Calculated properties

compound; symmetry; system; functional; result
Cd2Hg2SeTe3; P-4m2, tetragonal; silver-for-mercury substitution, 1 of 8 replaced; hybrid DFT (HSE06); "calculated widest gap near the Fermi level 0.508 eV; calculated gap between filled and empty levels 0.000 eV"
Co4Ru3Ni; P-4m2, tetragonal; -; SOGGA; net moment 0.49 μB/atom